{"formula": "YSbS₃", "sg": "P2₁/c", "xc": "r²SCAN+rVV10", "K0 [GPa]": 25}